Computed values

Formula; Symmetry; Theory; Calculated band gap [eV]
HfSiW; P3m1, trigonal; r2SCAN; 0.00